1. bare a-HfO2 slab, etch step *HfBr3 + HBr(g) → *HfBr3-Br + H (on 1 O) (HBr splitting its H-Br bond; once the site has reacted with 3 HBr), cell area 1.19 nm²: r2SCAN+rVV10 (remark: one patch of a glass that a learned potential made; the saddle covers only a later part of the step; the saddle may be that of another motion) r(Hf-Br) at the TS, bond formed 3.99 angstrom, Br-H separation at the saddle point (bond broken in the reaction) 2.78 angstrom, lower bound on the imaginary frequency of the first-order saddle point 26 cm^-1